{"compound": "Ni3Mn3Te2O16", "space_group": "Cm", "method": "r²SCAN+U", "shear modulus [GPa]": 73.5, "Young's modulus [GPa]": 185, "Poisson ratio": 0.26, "density [g/cm³]": 5.42, "hydrostatic bulk modulus [GPa]": 128, "universal anisotropy index": 0.06}
{"compound": "Al5Ag7La", "space_group": "#44", "method": "r²SCAN", "shear modulus [GPa]": 39.3, "Young's modulus [GPa]": 104, "Poisson ratio": 0.32, "density [g/cm³]": 7.32, "hydrostatic bulk modulus [GPa]": 96.2, "universal anisotropy index": 0.51}
{"compound": "CrRh2Si", "space_group": "#139", "method": "r²SCAN", "shear modulus [GPa]": 94.4, "Young's modulus [GPa]": 249, "Poisson ratio": 0.32, "density [g/cm³]": 9.10, "hydrostatic bulk modulus [GPa]": 232, "universal anisotropy index": 1.6}
{"compound": "LaCaSrSbO6", "space_group": "#7", "method": "r²SCAN", "shear modulus [GPa]": 65.9, "Young's modulus [GPa]": 169, "Poisson ratio": 0.29, "density [g/cm³]": 5.70, "hydrostatic bulk modulus [GPa]": 132, "universal anisotropy index": 0.16}
{"compound": "ordered Hf0.5Zr0.5Cr2", "space_group": "#22", "method": "r²SCAN", "shear modulus [GPa]": 61.8, "Young's modulus [GPa]": 143, "Poisson ratio": 0.16, "density [g/cm³]": 8.18, "hydrostatic bulk modulus [GPa]": 69.8, "universal anisotropy index": 0.12}
{"compound": "AlGa2ZnSr", "space_group": "#119", "method": "r²SCAN", "shear modulus [GPa]": 50.2, "Young's modulus [GPa]": 119, "Poisson ratio": 0.18, "density [g/cm³]": 5.20, "hydrostatic bulk modulus [GPa]": 62.0, "universal anisotropy index": 0.12}
{"compound": "Cr3CoY4O12", "space_group": "#2", "method": "r²SCAN+U", "shear modulus [GPa]": 105, "Young's modulus [GPa]": 269, "Poisson ratio": 0.28, "density [g/cm³]": 5.86, "hydrostatic bulk modulus [GPa]": 204, "universal anisotropy index": 0.15}
{"compound": "Y2CrTiO6", "space_group": "P21/c", "method": "r²SCAN+U", "shear modulus [GPa]": 89.4, "Young's modulus [GPa]": 233, "Poisson ratio": 0.31, "density [g/cm³]": 5.50, "hydrostatic bulk modulus [GPa]": 199, "universal anisotropy index": 0.12}
{"compound": "ZnTi2N", "space_group": "#166", "method": "r²SCAN", "shear modulus [GPa]": 88.7, "Young's modulus [GPa]": 223, "Poisson ratio": 0.25, "density [g/cm³]": 5.63, "hydrostatic bulk modulus [GPa]": 151, "universal anisotropy index": 1.4}
{"compound": "V2TiS4", "space_group": "#12", "method": "r²SCAN", "shear modulus [GPa]": 51.4, "Young's modulus [GPa]": 129, "Poisson ratio": 0.25, "density [g/cm³]": 3.86, "hydrostatic bulk modulus [GPa]": 84.4, "universal anisotropy index": 0.64}
{"compound": "Cu3B2P3O15H3", "space_group": "#9", "method": "r²SCAN", "shear modulus [GPa]": 49.7, "Young's modulus [GPa]": 129, "Poisson ratio": 0.29, "density [g/cm³]": 3.64, "hydrostatic bulk modulus [GPa]": 99.3, "universal anisotropy index": 0.77}
{"compound": "Al4Ga3Ba", "space_group": "#123", "method": "r²SCAN", "shear modulus [GPa]": 47.7, "Young's modulus [GPa]": 114, "Poisson ratio": 0.19, "density [g/cm³]": 4.49, "hydrostatic bulk modulus [GPa]": 61.1, "universal anisotropy index": 0.20}
{"compound": "CuHf6Sb2", "space_group": "#189", "method": "r²SCAN", "shear modulus [GPa]": 70.7, "Young's modulus [GPa]": 179, "Poisson ratio": 0.27, "density [g/cm³]": 12.3, "hydrostatic bulk modulus [GPa]": 128, "universal anisotropy index": 0.34}
{"compound": "InIrLi2", "space_group": "#216", "method": "r²SCAN", "shear modulus [GPa]": 29.8, "Young's modulus [GPa]": 80.5, "Poisson ratio": 0.35, "density [g/cm³]": 8.68, "hydrostatic bulk modulus [GPa]": 90.9, "universal anisotropy index": 3.3}
{"compound": "AuNi8Zr3", "space_group": "#156", "method": "r²SCAN", "shear modulus [GPa]": 77.5, "Young's modulus [GPa]": 204, "Poisson ratio": 0.32, "density [g/cm³]": 9.69, "hydrostatic bulk modulus [GPa]": 187, "universal anisotropy index": 0.24}
{"compound": "AgZrO(PO4)", "space_group": "C2/c", "method": "r²SCAN", "shear modulus [GPa]": 32.6, "Young's modulus [GPa]": 87.7, "Poisson ratio": 0.35, "density [g/cm³]": 4.84, "hydrostatic bulk modulus [GPa]": 81.6, "universal anisotropy index": 5.6}
{"compound": "CoMnB2", "space_group": "#38", "method": "r²SCAN", "shear modulus [GPa]": 164, "Young's modulus [GPa]": 400, "Poisson ratio": 0.22, "density [g/cm³]": 6.82, "hydrostatic bulk modulus [GPa]": 233, "universal anisotropy index": 0.07}
{"compound": "ordered Sr0.5Ca0.5MgAg2", "space_group": "#166", "method": "r²SCAN", "shear modulus [GPa]": 17.5, "Young's modulus [GPa]": 45.3, "Poisson ratio": 0.29, "density [g/cm³]": 5.11, "hydrostatic bulk modulus [GPa]": 32.9, "universal anisotropy index": 0.59}
{"compound": "AuPd8Fe2", "space_group": "#12", "method": "r²SCAN", "shear modulus [GPa]": 56.2, "Young's modulus [GPa]": 152, "Poisson ratio": 0.36, "density [g/cm³]": 11.8, "hydrostatic bulk modulus [GPa]": 176, "universal anisotropy index": 1.1}
{"compound": "Cu3P4O14", "space_group": "#14", "method": "r²SCAN", "shear modulus [GPa]": 34.4, "Young's modulus [GPa]": 79.5, "Poisson ratio": 0.15, "density [g/cm³]": 3.47, "hydrostatic bulk modulus [GPa]": 35.0, "universal anisotropy index": 0.90}
{"compound": "InSiTe3", "space_group": "#12", "method": "r²SCAN+rVV10", "shear modulus [GPa]": 14.8, "Young's modulus [GPa]": 37.3, "Poisson ratio": 0.26, "density [g/cm³]": 5.52, "hydrostatic bulk modulus [GPa]": 22.3, "universal anisotropy index": 3.6}
{"compound": "CuPd2Sc3", "space_group": "#123", "method": "r²SCAN", "shear modulus [GPa]": 43.9, "Young's modulus [GPa]": 116, "Poisson ratio": 0.33, "density [g/cm³]": 6.48, "hydrostatic bulk modulus [GPa]": 112, "universal anisotropy index": 0.04}
{"compound": "Pd2TbGe2", "space_group": "#139", "method": "r²SCAN", "shear modulus [GPa]": 40.5, "Young's modulus [GPa]": 110, "Poisson ratio": 0.35, "density [g/cm³]": 9.44, "hydrostatic bulk modulus [GPa]": 123, "universal anisotropy index": 0.34}
{"compound": "Mo2Mn3Fe", "space_group": "P63/mmc", "method": "r²SCAN", "shear modulus [GPa]": 108, "Young's modulus [GPa]": 264, "Poisson ratio": 0.23, "density [g/cm³]": 8.86, "hydrostatic bulk modulus [GPa]": 160, "universal anisotropy index": 0.04}
{"compound": "HgCs2F4", "space_group": "#139", "method": "r²SCAN", "shear modulus [GPa]": 11.1, "Young's modulus [GPa]": 30.0, "Poisson ratio": 0.35, "density [g/cm³]": 5.75, "hydrostatic bulk modulus [GPa]": 33.6, "universal anisotropy index": 0.87}
{"compound": "CrW8", "space_group": "#139", "method": "r²SCAN", "shear modulus [GPa]": 156, "Young's modulus [GPa]": 401, "Poisson ratio": 0.29, "density [g/cm³]": 18.2, "hydrostatic bulk modulus [GPa]": 312, "universal anisotropy index": 0.03}
{"compound": "NaLaW2O8", "space_group": "I-4", "method": "r²SCAN", "shear modulus [GPa]": 30.8, "Young's modulus [GPa]": 80.8, "Poisson ratio": 0.31, "density [g/cm³]": 6.57, "hydrostatic bulk modulus [GPa]": 71.2, "universal anisotropy index": 0.63}
{"compound": "rubidium chlorate (RbClO3)", "space_group": "#160", "method": "r²SCAN", "shear modulus [GPa]": 11.5, "Young's modulus [GPa]": 29.1, "Poisson ratio": 0.26, "density [g/cm³]": 3.24, "hydrostatic bulk modulus [GPa]": 19.4, "universal anisotropy index": 0.72, "experiment": "density = 3.19 g/cm³ (given as specific gravity)"}
{"compound": "In3Pd2Ba", "space_group": "#63", "method": "r²SCAN", "shear modulus [GPa]": 24.2, "Young's modulus [GPa]": 64.6, "Poisson ratio": 0.34, "density [g/cm³]": 7.96, "hydrostatic bulk modulus [GPa]": 63.6, "universal anisotropy index": 0.58}
{"compound": "SnCs2F4", "space_group": "#63", "method": "r²SCAN", "shear modulus [GPa]": 7.7, "Young's modulus [GPa]": 19.0, "Poisson ratio": 0.23, "density [g/cm³]": 4.20, "hydrostatic bulk modulus [GPa]": 11.4, "universal anisotropy index": 0.52}
{"compound": "PdIrMg4Si2", "space_group": "#187", "method": "r²SCAN", "shear modulus [GPa]": 68.9, "Young's modulus [GPa]": 169, "Poisson ratio": 0.23, "density [g/cm³]": 5.58, "hydrostatic bulk modulus [GPa]": 97.6, "universal anisotropy index": 0.27}
{"compound": "C20H16MnN6O10", "space_group": "#2", "method": "r²SCAN+rVV10", "shear modulus [GPa]": 9.2, "Young's modulus [GPa]": 23.9, "Poisson ratio": 0.30, "density [g/cm³]": 1.87, "hydrostatic bulk modulus [GPa]": 16.1, "universal anisotropy index": 11}